Simulation summary

Ta2CSe2 [R-3m] / r²SCAN+rVV10 / shear modulus: 41.1 GPa / elastic modulus: 103 GPa / transverse contraction ratio: 0.25 / volumetric mass density: 10.2 g cm⁻³ / bulk modulus (K): 51.0 GPa / A^U: 9.3
CoGaV2 [Immm, no. 71] / r²SCAN / shear modulus: 76.6 GPa / elastic modulus: 200 GPa / transverse contraction ratio: 0.31 / volumetric mass density: 7.50 g cm⁻³ / bulk modulus (K): 172 GPa / A^U: 3.3
Cu3O18Se6Tl2 [P-1, no. 2] / r²SCAN / shear modulus: 16.9 GPa / elastic modulus: 42.4 GPa / transverse contraction ratio: 0.26 / volumetric mass density: 5.38 g cm⁻³ / bulk modulus (K): 24.7 GPa / A^U: 1.7
Ag5BiSe5 [C2/m, no. 12] / r²SCAN / shear modulus: 18.8 GPa / elastic modulus: 49.7 GPa / transverse contraction ratio: 0.32 / volumetric mass density: 7.37 g cm⁻³ / bulk modulus (K): 43.9 GPa / A^U: 1.8